Calculations on a surface Mg atom (bonded to 4 O, and to 2 F of the adsorbate; level with the adsorbate-free surface's top heavy atom; one of 2 alike) beside reacted hexafluorobutadiene (split into C4F5 (on Mg and O) and F (on Mg)) on bare MgO (100) substrate (coverage 0.71 per nm²) with r2SCAN on r2SCAN+rVV10 geometries (remark: other products may be lower) yield an initial-state Bader charge of Mg (no core hole) of 1.69 e, a net Bader charge of the core-ionized magnesium atom, core-hole charge included of 2.31 e and a CLS_max − CLS_min for Mg 2p3/2 over like atoms (initial state) of 0.07 eV.

Calculations on a nearest-neighbor Mg_Sc–Mg_Sc pair in cubic scandia (charge 0, on the Sc site with 6 O at 2.08 to 2.16 Å and the Sc site with 6 O at 2.12 Å, atom: Mg with 6 O at 2.04 to 2.10 Å, part of the defect) with r2SCAN meta-GGA yield a ground-state partial charge on magnesium from Bader analysis of 1.68 e.

Calculations on Mg migration by the vacancy mechanism in IrAl (Pm-3m) (on Ir's site, paired with a vacancy of Ir) with r2SCAN meta-GGA yield a magnesium Bader net charge in the minimum-energy state of 1.60 e, a local magnetic moment on Mg in the most stable configuration of 0 μ_B, a defect-induced volume change upon relaxation, lowest-energy state of -1.8 Å3, a nearest magnesium-aluminum separation in the lowest-energy state of 2.64 Å and a nearest magnesium-iridium separation in the lowest-energy state of 2.94 Å.